First-principles data

compound, space group, method, result
Cu2Ti3O8, "C2/m, No. 12", r²SCAN+U, largest atomic moment 0.71 μB; magnetisation 0.00 T; lead of parallel spins over the best other order -5 meV per magnetic atom
Rb4Y2CdHfO8, C2/m, r²SCAN+rVV10, energy of formation -2.7 eV per atom